We ran GGA-PBEsol on Au4 Br5 Cs4 I7 in Cmm2 and found that its ΔE_mix vs. I4/mmm CsAuBr3 and I4/mmm CsAuI3 is -0.042 meV atom⁻¹.